Calculated properties

Task: estimate the TASK on r2SCAN geometries result for heavily doped GaP (F-43m) with 1.56% substitution of Ga by Zn ([Zn] = 3.9×10²⁰ cm⁻³) (periodically repeated neutral dopants, lattice constants fixed at the undoped r2SCAN values, no SOC) (remark: not checked against measurements).
Answer: rigid-band EV − EF of the undoped host at the same hole density 0.145 eV and rigid-band DOS at EF of the host at the same p-type carrier concentration 4e+21 per eV per cm³

Q: What does r2SCAN give for Si (Fd-3m) with Be on 0.781% of the Si sites (3.9×10²⁰ cm⁻³) (periodic array of neutral dopants, at the undoped r2SCAN lattice, no spin-orbit coupling) (remark: not checked against measurements)?
A: The rigid-band EV − EF of the undoped host at the same hole density is 0.257 eV and the rigid-band DOS at EF of the host at the same p-type carrier concentration is 4.7e+21 per eV per cm³.

Task: estimate the TASK on r2SCAN geometries result for AlSb (F-43m) with Zn on 3.12% of the Al sites (5.4×10²⁰ cm⁻³) (periodic array of neutral dopants, at the undoped r2SCAN+rVV10 lattice, no spin-orbit coupling) (remark: not checked against measurements).
Answer: rigid-band EV − EF of the undoped host at the same hole density 0.181 eV and rigid-band DOS at EF of the host at the same p-type carrier concentration 4.5e+21 per eV per cm³

Task: estimate the TASK on r2SCAN+rVV10 geometries result for γ-InSe (R3m) with 6.25 % of the In atoms substituted by Cd, i.e. 1.1×10²¹ Cd per cm³ (no SOC, bulk layered, periodic neutral dopants at the undoped r2SCAN+rVV10 lattice constants, 3m site beside 3 Se and 1 In, lower half of the layer in z) (remark: not checked against measurements; another form is close in energy, and other methods may prefer it).
Answer: rigid-band EV − EF of the undoped host at the same hole density 0.483 eV and rigid-band DOS at EF of the host at the same p-type carrier concentration 3.9e+21 per eV per cm³

Task: estimate the LAK on r2SCAN geometries result for heavily doped SiGe (F-43m) with 3.12% substitution of Ge by Be ([Be] = 7.3×10²⁰ cm⁻³) (ordered alloy, periodic dopants in charge state q = 0, undoped lattice parameters from r2SCAN, w/o SOC) (remark: not checked against measurements).
Answer: Fermi level position below the valence band maximum 0.414 eV and E_CBM − EF 1.434 eV

Task: estimate the TASK on r2SCAN geometries result for GaAlAs₂:Cd (P-4m2, 12.5% of Ga sites, [Cd] = 1.4×10²¹ cm⁻³) (ordered alloy, periodic dopants in charge state q = 0, undoped lattice parameters from r2SCAN, w/o SOC) (remark: not checked against measurements).
Answer: Fermi level position below the valence band maximum 0.248 eV and E_CBM − EF 2.260 eV

Q: What does TASK on r2SCAN geometries give for vanadium-doped SiGe (F-43m) with a dopant concentration of 3.7×10²⁰ atoms/cm³ (1.56% of the silicon replaced) (ordered alloy, periodic dopants in charge state q = 0, undoped lattice parameters from r2SCAN, w/o SOC) (remark: not checked against measurements)?
A: The hole Fermi energy (Ev − EF) with the acceptors replaced by host atoms and their holes compensated by jellium is 0.213 eV.

Task: estimate the TASK on r2SCAN+rVV10 geometries result for As-doped 2H-MoS₂ (P63/mmc) with 1.56% of S sites substituted (5.8×10²⁰ cm⁻³) (layered bulk, neutral dopants in a periodic supercell, undoped r2SCAN+rVV10 lattice parameters, without SOC) (remark: not checked against measurements).
Answer: Fermi level position below the valence band maximum 0.309 eV and E_CBM − EF 1.482 eV

Q: What does r2SCAN give for cubic BN (F-43m) doped with Be on 3.12% of the B sites (2.7×10²¹ cm⁻³) (periodically repeated neutral dopants, lattice constants fixed at the undoped r2SCAN values, no SOC) (remark: not checked against measurements)?
A: The hole Fermi energy (Ev − EF) with the acceptors replaced by host atoms and their holes compensated by jellium is 0.319 eV.

Task: estimate the TASK on r2SCAN geometries result for GaAlAs₂ in the P-4m2 structure with 3.12% substitution of Ga by Mg (3.4×10²⁰ cm⁻³) (ordered alloy, periodic dopants in charge state q = 0, undoped lattice parameters from r2SCAN, w/o SOC) (remark: not checked against measurements).
Answer: Fermi level position below the valence band maximum 0.117 eV and E_CBM − EF 2.120 eV

Q: What does LAK on r2SCAN geometries give for CdTe (F-43m) with P on 1.56% of the Te sites (2.3×10²⁰ cm⁻³) (periodic array of neutral dopants, at the undoped r2SCAN+rVV10 lattice, no spin-orbit coupling) (remark: not checked against measurements)?
A: The rigid-band EV − EF of the undoped host at the same hole density is 0.080 eV and the rigid-band DOS at EF of the host at the same p-type carrier concentration is 4.3e+21 per eV per cm³.

Task: estimate the HSE06 on r2SCAN geometries result for ZnTe (F-43m) with P on 6.25% of the Te sites (1.1×10²¹ cm⁻³) (periodic array of neutral dopants, at the undoped r2SCAN+rVV10 lattice, no spin-orbit coupling) (remark: not checked against measurements).
Answer: Fermi level position below the valence band maximum 0.250 eV and E_CBM − EF 2.444 eV

Q: What does LAK on r2SCAN geometries give for heavily doped GaSb (F-43m) with 3.12% substitution of Ga by Zn ([Zn] = 5.5×10²⁰ cm⁻³) (regular array of uncharged dopant atoms, r2SCAN+rVV10-optimized cell of the undoped host, spin-orbit effects omitted) (remark: not checked against measurements)?
A: The hole Fermi energy (Ev − EF) with the acceptors replaced by host atoms and their holes compensated by jellium is 0.254 eV.

Q: What does r2SCAN give for Si-doped GaP (F-43m, 6.25% of P sites substituted, 1.5×10²¹ cm⁻³) (periodically repeated neutral dopants, lattice constants fixed at the undoped r2SCAN values, no SOC) (remark: not checked against measurements)?
A: The hole Fermi energy (Ev − EF) with the acceptors replaced by host atoms and their holes compensated by jellium is 0.333 eV.

Task: estimate the LAK on r2SCAN geometries result for heavily doped InSb (F-43m) with 6.25% substitution of Sb by Ge ([Ge] = 9.0×10²⁰ cm⁻³) (regular array of uncharged dopant atoms, r2SCAN+rVV10-optimized cell of the undoped host, spin-orbit effects omitted) (remark: not checked against measurements).
Answer: rigid-band EV − EF of the undoped host at the same hole density 0.305 eV and rigid-band DOS at EF of the host at the same p-type carrier concentration 4.9e+21 per eV per cm³

Task: estimate the TASK on r2SCAN geometries result for heavily doped GaAs (F-43m) with 1.56% substitution of Ga by Hg ([Hg] = 3.4×10²⁰ cm⁻³) (periodically repeated neutral dopants, lattice constants fixed at the undoped r2SCAN values, no SOC) (remark: not checked against measurements).
Answer: rigid-band EV − EF of the undoped host at the same hole density 0.151 eV and rigid-band DOS at EF of the host at the same p-type carrier concentration 3.5e+21 per eV per cm³

Task: estimate the LAK on r2SCAN+rVV10 geometries result for 2H-MoSe2 (P63/mmc) with Ti on 4.17% of the Mo sites (6.7×10²⁰ cm⁻³) (bulk layered crystal, periodic array of neutral dopants, at the undoped r2SCAN+rVV10 lattice, no spin-orbit coupling) (remark: not checked against measurements).
Answer: rigid-band EV − EF of the undoped host at the same hole density 0.402 eV and rigid-band DOS at EF of the host at the same p-type carrier concentration 8.9e+21 per eV per cm³

Q: What does TASK on r2SCAN geometries give for GaAlAs₂ in the P-4m2 structure with 3.12% substitution of Al by Cd (3.4×10²⁰ cm⁻³) (ordered alloy, periodic dopants in charge state q = 0, undoped lattice parameters from r2SCAN, w/o SOC) (remark: not checked against measurements)?
A: The rigid-band EV − EF of the undoped host at the same hole density is 0.126 eV and the rigid-band DOS at EF of the host at the same p-type carrier concentration is 4.5e+21 per eV per cm³.

Q: What does r2SCAN give for GaAlAs₂:C (P-4m2, 6.25% of As sites, [C] = 1.4×10²¹ cm⁻³) (ordered alloy, periodic dopants in charge state q = 0, undoped lattice parameters from r2SCAN, w/o SOC) (remark: not checked against measurements)?
A: The rigid-band EV − EF of the undoped host at the same hole density is 0.287 eV and the rigid-band DOS at EF of the host at the same p-type carrier concentration is 7.6e+21 per eV per cm³.

Task: estimate the HSE06 on r2SCAN geometries result for heavily doped GaP (F-43m) with 3.12% substitution of Ga by Be ([Be] = 7.7×10²⁰ cm⁻³) (periodically repeated neutral dopants, lattice constants fixed at the undoped r2SCAN values, no SOC) (remark: not checked against measurements).
Answer: Fermi level position below the valence band maximum 0.220 eV and E_CBM − EF 2.459 eV

Task: estimate the r2SCAN result for GaAlAs₂ in the P-4m2 structure with 6.25% substitution of Al by Cd (6.8×10²⁰ cm⁻³) (ordered alloy, periodic dopants in charge state q = 0, undoped lattice parameters from r2SCAN, w/o SOC) (remark: not checked against measurements).
Answer: Fermi level position below the valence band maximum 0.164 eV and E_CBM − EF 1.531 eV

Task: estimate the HSE06 on r2SCAN geometries result for GaAlAs₂:Zn (P-4m2, 12.5% of Ga sites, [Zn] = 1.4×10²¹ cm⁻³) (ordered alloy, periodic dopants in charge state q = 0, undoped lattice parameters from r2SCAN, w/o SOC) (remark: not checked against measurements).
Answer: rigid-band EV − EF of the undoped host at the same hole density 0.292 eV and rigid-band DOS at EF of the host at the same p-type carrier concentration 7.4e+21 per eV per cm³

Q: What does r2SCAN give for Mg-doped BAs (F-43m, 3.12% of B sites substituted, 1.1×10²¹ cm⁻³) (periodically repeated neutral dopants, lattice constants fixed at the undoped r2SCAN values, no SOC) (remark: not checked against measurements)?
A: The rigid-band EV − EF of the undoped host at the same hole density is 0.391 eV and the rigid-band DOS at EF of the host at the same p-type carrier concentration is 4.7e+21 per eV per cm³.

Task: estimate the LAK on r2SCAN geometries result for GaAlAs2 (P-4m2) with Be on 12.5% of the Ga sites (1.4×10²¹ cm⁻³) (ordered alloy, periodic array of neutral dopants, at the undoped r2SCAN lattice, no spin-orbit coupling) (remark: not checked against measurements).
Answer: rigid-band EV − EF of the undoped host at the same hole density 0.285 eV and rigid-band DOS at EF of the host at the same p-type carrier concentration 7.7e+21 per eV per cm³

Q: What does LAK on r2SCAN geometries give for heavily doped AlP (F-43m) with 1.56% substitution of Al by Be ([Be] = 3.8×10²⁰ cm⁻³) (periodically repeated neutral dopants, lattice constants fixed at the undoped r2SCAN values, no SOC) (remark: not checked against measurements)?
A: The hole Fermi energy (Ev − EF) with the acceptors replaced by host atoms and their holes compensated by jellium is 0.080 eV.

Q: What does r2SCAN give for Be-doped SiGe (F-43m, 6.25% of Ge sites substituted, 1.5×10²¹ cm⁻³) (ordered alloy, periodic dopants in charge state q = 0, undoped lattice parameters from r2SCAN, w/o SOC) (remark: not checked against measurements)?
A: The hole Fermi energy (Ev − EF) with the acceptors replaced by host atoms and their holes compensated by jellium is 0.668 eV.

Task: estimate the HSE06 on r2SCAN geometries result for heavily doped InSb (F-43m) with 3.12% substitution of In by Be ([Be] = 4.5×10²⁰ cm⁻³) (regular array of uncharged dopant atoms, r2SCAN+rVV10-optimized cell of the undoped host, spin-orbit effects omitted) (remark: not checked against measurements).
Answer: Fermi level position below the valence band maximum 0.200 eV and E_CBM − EF 0.528 eV

Q: What does r2SCAN give for InSb (F-43m) with Zn on 3.12% of the In sites (4.5×10²⁰ cm⁻³) (periodic array of neutral dopants, at the undoped r2SCAN+rVV10 lattice, no spin-orbit coupling) (remark: not checked against measurements)?
A: The Fermi level position below the valence band maximum is 0.196 eV and the E_CBM − EF is 0.311 eV.

Q: What does HSE06 on r2SCAN geometries give for heavily doped AlAs (F-43m) with 3.12% substitution of Al by Be ([Be] = 6.8×10²⁰ cm⁻³) (periodically repeated neutral dopants, lattice constants fixed at the undoped r2SCAN values, no SOC) (remark: not checked against measurements)?
A: The Fermi level position below the valence band maximum is 0.152 eV and the E_CBM − EF is 2.200 eV.

Q: What does TASK on r2SCAN geometries give for heavily doped AlSb (F-43m) with 3.12% substitution of Sb by Ge ([Ge] = 5.4×10²⁰ cm⁻³) (regular array of uncharged dopant atoms, r2SCAN+rVV10-optimized cell of the undoped host, spin-orbit effects omitted) (remark: not checked against measurements)?
A: The hole Fermi energy (Ev − EF) with the acceptors replaced by host atoms and their holes compensated by jellium is 0.181 eV.

Task: estimate the r2SCAN result for heavily doped ZnTe (F-43m) with 1.56% substitution of Zn by Li ([Li] = 2.8×10²⁰ cm⁻³) (regular array of uncharged dopant atoms, r2SCAN+rVV10-optimized cell of the undoped host, spin-orbit effects omitted) (remark: not checked against measurements).
Answer: hole Fermi energy (Ev − EF) with the acceptors replaced by host atoms and their holes compensated by jellium 0.102 eV

Q: What does r2SCAN give for InAlP₂:Mg (P-4m2, 12.5% of In sites, [Mg] = 1.4×10²¹ cm⁻³) (ordered alloy, periodic dopants in charge state q = 0, undoped lattice parameters from r2SCAN, w/o SOC) (remark: not checked against measurements)?
A: The hole Fermi energy (Ev − EF) with the acceptors replaced by host atoms and their holes compensated by jellium is 0.294 eV.